First-principles data

Within rev-vdW-DF2, the elementary step NH$_3$* → NH$_2$* + H* on CH$_2$CHCH$_2$-covered Rh(211) with 2.8 preadsorbed CH$_2$CHCH$_2$ per nm² (lateral cell area: 1.07 nm²) is found to have a d$_{TS}$(N-H), breaking bond of 1.75 Å, a transition-state imaginary-mode wavenumber with immobile slab atoms, sign dropped of 516 cm^-1, a net Bader charge of the adsorbate at the transition state of -0.22 e and a ZPE correction to E$_a$,fwd of -0.27 eV.

Within rev-vdW-DF2, the elementary step N$_2$H$_4$* → NH$_2$NH* + H* on C$_6$H$_6$-covered Mo(110) with 1.7 preadsorbed C$_6$H$_6$ per nm² (lateral cell area: 1.75 nm²) is found to have a d$_{TS}$(N-H), breaking bond of 1.29 Å, a transition-state imaginary-mode wavenumber with immobile slab atoms, sign dropped of 1159 cm^-1, a net Bader charge of the adsorbate at the transition state of -0.35 e and a ZPE correction to E$_a$,fwd of -0.16 eV.

the reaction NH* + O* → OH* + N* on Ir(100) was studied in rev-vdW-DF2, where its d$_{TS}$(N-H), breaking bond equals 1.24 Å, its H-O bond length in the transition state (forming bond) equals 1.25 Å, its transition-state imaginary-mode wavenumber with immobile slab atoms, sign dropped equals 1136 cm^-1, its net Bader charge of the adsorbate at the transition state equals -1.14 e and its ZPE correction to E$_a$,fwd equals -0.10 eV.

Within rev-vdW-DF2, the reaction NH* → H* + N* on Al/Co-terminated CoAl(110) precovered with 6.6 AlCl per nm² (lateral cell area: 0.91 nm²) (remark: the barrier may be too high, as the path starts above the reactants' lowest state; the layer rearranges into a higher form than its reference, and a lower one may exist) is found to have a d$_{TS}$(N-H), breaking bond of 1.45 Å, a transition-state imaginary-mode wavenumber with immobile slab atoms, sign dropped of 1251 cm^-1, a net Bader charge of the adsorbate at the transition state of -1.49 e and a ZPE correction to E$_a$,fwd of -0.18 eV.

Within rev-vdW-DF2, the reaction Hf(NH2)Cp2Cl* → HfCp2(NH)Cl* + H* on Hf/N-terminated HfN(100) is found to have a d$_{TS}$(N-H), breaking bond of 1.47 Å, a transition-state imaginary-mode wavenumber with immobile slab atoms, sign dropped of 1212 cm^-1, a net Bader charge of the adsorbate at the transition state of -0.72 e and a ZPE correction to E$_a$,fwd of -0.12 eV.